Calculated properties

| formula | symmetry | system | method | substitution energy [eV] |
|---|---|---|---|---|
| Al$_6$C$_3$N$_2$ | R$\bar{3}$m, No. 166 | bromine-on-nitrogen substitution, on 1 of 8 sublattice sites | vdW-DF3-opt2 | 5.2 |